First-principles data

## Cl-terminated Si(100)-(2×1) (one Cl per dimer atom), etch step (*Si)2(*SiCl)SiCl → the surface without it + SiCl2(g) (SiCl2 leaving, with its neighbour's Cl; doped with P; P in place of a subsurface Si, two bonds from the site), 1.18 nm² cell
r2SCAN+rVV10 results
remark: for the first to leave a perfect terrace; for very heavy doping, and the dopant's effect is uncertain by about 0.1 eV
change in outward dipole moment per cell after the reaction step and removal of any gaseous product, relative to the surface before the step: -0.07 e Å

## hydroxylated (101) face of α-cristobalite SiO2 with 4.9 OH nm⁻² present as single silanols, band of the Si-O stretch of OH bonded to Si (mixed with the motion of the slab's own bonds; one mode per cell) at the reacting site before the step O-HfCl3* + H → O-HfCl2* + HCl (earlier: HfCl4 binds at O-H and loses Cl as HCl), 1.6 nm² cell
rev-vdW-DF2 results
mean bond distance of the stretching bonds: 1.647 Å

## monoclinic HfO2 (P21/c), Al on Hf's site next to Al on Hf's site, charge -1, spin 1/2, about C1 symmetry, nucleus: Hf with 7 O at 2.02 to 2.32 Å, 2.18 Å from the atom with the most spin
DD-PBE0 on HSE06 geometries results
remark: this charge is never the stable one; the isotropic part lacks core polarization
isotropic hyperfine coupling constant of ¹⁷⁷Hf: -1.18 MHz
¹⁷⁷Hf anisotropic hyperfine parameter b (A∥ = a + 2b): 1.39 MHz

## pyridine adsorbed on AlN(0001), with three F for every four top Al atoms, coverage 1.00 per nm², intact
r2SCAN+rVV10 results
remark: the slab has an unscreened polarization field; a bond of the surface opens
shortest N(adsorbate)-Al(surface) bond length: 1.96 Å
largest adsorption-induced change in C-C bond length: -0.017 Å
largest C-N bond length change upon adsorption: 0.013 Å